First-principles data

crystal  symmetry  functional  result
Na₂RhCuH₆ (sodium rhodium copper hydride)  P-3m1  DFT (r2SCAN)  field gradient Vzz (Cu) -10.9 ×10²¹ V/m²; field gradient's asymmetry (Cu) 0.00; quadrupole coupling size (Cu) 57.9 MHz; highest NQR line (Cu) 28.9 MHz; field gradient Vzz (H) 0.88 ×10²¹ V/m²; field gradient's asymmetry (H) 0.22
TaMnGaC (tantalum manganese gallium carbide)  P6₃mc  DFT (r2SCAN)  field gradient Vzz (C) 0.89 ×10²¹ V/m²; field gradient's asymmetry (C) 0.00
NaAgSnBr₆ (sodium silver tin bromide)  P312  r²SCAN+rVV10  field gradient Vzz (Na) -0.134 ×10²¹ V/m²; field gradient's asymmetry (Na) 0.00; quadrupole coupling size (Na) 0.338 MHz; highest NQR line (Na) 0.169 MHz; field gradient Vzz (Ag) 1.43 ×10²¹ V/m²; field gradient's asymmetry (Ag) 0.00
BaYAgTe2S  Cmcm  r²SCAN+rVV10  field gradient Vzz (Ag) -1.26 ×10²¹ V/m²; field gradient's asymmetry (Ag) 0.46; field gradient Vzz (Ba) -1.75 ×10²¹ V/m²; field gradient's asymmetry (Ba) 0.13; quadrupole coupling size (Ba) 9.98 MHz; highest NQR line (Ba) 5.00 MHz
La-Pd-Al compound LaPd₆Al  P4/mmm  DFT (r2SCAN)  field gradient Vzz (La) -2.58 ×10²¹ V/m²; field gradient's asymmetry (La) 0.00; quadrupole coupling size (La) 12.9 MHz; highest NQR line (La) 2.76 MHz; field gradient Vzz (Al) -0.66 ×10²¹ V/m²; field gradient's asymmetry (Al) 0.00
MgO₃Si post-perovskite  -  DFT (r2SCAN)  field gradient Vzz (Mg) 0.99 ×10²¹ V/m²; field gradient's asymmetry (Mg) 0.47; quadrupole coupling size (Mg) 4.78 MHz; highest NQR line (Mg) 1.38 MHz; field gradient Vzz (Si) 0.80 ×10²¹ V/m²; field gradient's asymmetry (Si) 0.09
HfZrSbAs  P63mc  DFT (r2SCAN)  field gradient Vzz (As) 1.55 ×10²¹ V/m²; field gradient's asymmetry (As) 0.00; quadrupole coupling size (As) 11.7 MHz; highest NQR line (As) 5.83 MHz
Sc-Zr-In compound Sc₈Zr₂In  C2/m  DFT (r2SCAN)  field gradient Vzz (Zr) -1.39 ×10²¹ V/m²; field gradient's asymmetry (Zr) 0.46; quadrupole coupling size (Zr) 5.91 MHz; highest NQR line (Zr) 1.71 MHz; field gradient Vzz (In) 2.81 ×10²¹ V/m²; field gradient's asymmetry (In) 0.95